DFT-r2SCAN gives Co6BSn2 [P-62m] (on the lattice of Co6BGe2) a theoretical band gap of 0.00 eV.
GLLB-SC predicts that LiTaO3 [#62] (P = 12 GPa) has a theoretical band gap of 5.66 eV. As measured, LiTaO3 (R3c) at ambient pressure has a band gap of 4.7 eV.
HSE06+D3 gives Ba2SOCl2 [#5] (keeping the Ca2SOCl2 lattice) a theoretical band gap of 3.30 eV.
r2SCAN0 predicts that PdNiF6 [R-3] (spins up-up-down-down) has a theoretical band gap of 3.86 eV.
DD-r2SCANH gives elpasolite Cs2NaScCl6 (under biaxial strain of +2% in the (001) plane, other dimensions fixed) a theoretical band gap of 7.76 eV.
TM predicts that Pb7Si [#115] has a theoretical band gap of 0.00 eV.
SCAN gives AgVS2 [#160] a theoretical band gap of 0.00 eV.
DFT (LDA) gives CuGa4AlTe8 [#111] (+3% [001] uniaxial strain, lateral dimensions fixed) (remark: doubtful: the gap is so narrow that the bands may be crossed or inverted) a theoretical band gap of 0.13 eV.
SCAN0 gives BaSnO3 [#148] (P = 10 GPa) a theoretical band gap of 5.84 eV. In the lab, BaSnO3 (perovskite, Pm-3m) at ambient pressure shows a band gap of 3.1 eV.
HSEsol predicts that FeCuGe [#63] (keeping the FeCuSi lattice) has a theoretical band gap of 0.00 eV.
HSE12 predicts that Sr2AlNbO6 [P4/mmm] (+1% uniaxial strain along [001]) has a theoretical band gap of 2.30 eV.
DFT-HSE06 gives Y2NiPdAs2 [#26] (+1.6% [010] uniaxial strain) a theoretical band gap of 0.00 eV.
DFT-PBEsol gives Pd5Cu3 [#107] a theoretical band gap of 0.00 eV.
evGW@r2SCAN predicts that B-Ta2O5 (+2% (100) biaxial strain) has a theoretical band gap of 5.35 eV. Experimentally, unstrained Ta2O5 (phase not stated) has a band gap of 4.2 eV (300 K).
PBEsol+DMFT predicts that CoAg6Al [#123] (keeping the CoPt6Al lattice) has a theoretical band gap of 0.00 eV.
DD-r2SCANH predicts that SbAlI6 [#12] has a theoretical band gap of 3.62 eV.